Within vdW-DF3-opt2, Cu₄Ti₃Si₂ (101̄0) (No. 189) (5.2 Å slab) (remark: doubtful: it includes the strain energy of another functional's geometry) is found to have an E_surf of 2.50 J m⁻². Within r2SCAN+D4, Ag₃PO₃ (No. 161) is found to have a heat of formation of -1.01 eV/atom. Within r2SCAN meta-GGA, the (100) surface of BaCoSi2 (Pmmn) (5.8 Å film) is found to have a D(E) averaged from about 0.2 eV below to about 0.2 eV above E_F of 0.746 states/eV per atom. The (010) surface of Cd2SeTe (Pmc21) (7.7 Å film) was studied in r2SCAN meta-GGA, where its conduction band minimum below the vacuum level equals 4.12 eV. A W_Mo center in monoclinic hafnium molybdate (No. 15) (1 in every 8 substituted) was studied in HLE16, where its calculated maximum gap around the Fermi energy equals 2.909 eV and its calculated E_LUMO − E_HOMO equals 2.909 eV. Within HSE06 hybrid DFT, a Ti_Al× center (site 4 of 6) in Al₁₂W₂NbTi (No. 47) (32-site supercell) is found to have a D(E) averaged from about 0.4 eV below to about 0.4 eV above E_F of 0.246 states/eV per atom. Within HSEsol, W₃Ti (010) (No. 71) (4.4 Å slab) (remark: doubtful: it includes the strain energy of another functional's geometry) is found to have an E_surf of 3.37 J m⁻². Within GGA-PBEsol, WTi₂ (010) (No. 11) (8.9 Å slab) is found to have a vacuum work function of 4.43 eV.